First-principles data

Q: What does HISS give for Cu3Ni4Co (P2/m, No. 10) (remark: doubtful: the run may have ended in a false, metastable or unconverged electronic or spin state)?
A: The net spin moment is 0.7 μB per atom.

Task: estimate the AM05 result for V3Zn (Pm-3m).
Answer: net spin moment 0.1 μB per atom

Task: estimate the r2SCAN result for Ni8Pt3Fe (P2/m, No. 10).
Answer: net spin moment 0.9 μB per atom

Task: estimate the r2SCAN result for Fe2RuSr3O9 (P-3m1, No. 164) ((11-20) in-plane biaxial strain of +1%).
Answer: net spin moment 0.8 μB per atom

Q: What does WC give for Al3Mn4Ta (P4/mmm, No. 123)?
A: The net spin moment is 0.7 μB per atom.

Q: What does BEEF-vdW give for Ni2CuIO6 (R3, No. 146)?
A: The net spin moment is 0.4 μB per atom.

Task: estimate the HISS result for PbPt2Pu2 (P4/mbm, No. 127).
Answer: net spin moment 2.1 μB per atom

Q: What does rMS-RPBEl give for Ce2FeGe4 (Amm2) (+2% uniaxial strain along [100])?
A: The net spin moment is 0.3 μB per atom.

Q: What does optB88-vdW give for alpha-MoNiO4 ((100) in-plane biaxial strain of +2.4%)?
A: The net spin moment is 0.3 μB per atom.

Q: What does r2SCAN give for Y2NdO4Cl (P4/mmm, No. 123) (remark: doubtful: the cell isn't fully relaxed)?
A: The net spin moment is 0.4 μB per atom.

Q: What does OFR2 give for FeAgCo4 (Pmm2, No. 25)?
A: The net spin moment is 1.6 μB per atom.

Q: What does LDA give for NbCo3Si2 (P4/mmm) (on the lattice of NbCo3Al2) (remark: doubtful: the smearing may have much effect on the result)?
A: The net spin moment is 0.0 μB per atom.